Q: What does DFT (r2SCAN) give for tetragonal Nb2CN (I41/amd)?
A: The density is 7.97 g/cm³, the energy above competing phases is 91 meV/atom, the cohesive energy is 7.22 eV/atom and the states at Fermi level is 0.43 per eV per atom.

Task: estimate the r2SCAN+D4 result for trigonal platinum rhodium oxide Pt2Rh3O6 (P-3m1).
Answer: density 10.30 g/cm³, energy above competing phases 76 meV/atom and states at Fermi level 0.41 per eV per atom

Task: estimate the DFT (r2SCAN) result for rhombohedral Sc2HfB4N (R-3m).
Answer: density 6.55 g/cm³, energy above competing phases 39 meV/atom, cohesive energy 6.75 eV/atom and states at Fermi level 0.21 per eV per atom

Q: What does r2SCAN+U give for orthorhombic aluminum vanadium oxide Al2VO4 (Imma)?
A: The density is 4.17 g/cm³ and the energy above competing phases is 60 meV/atom.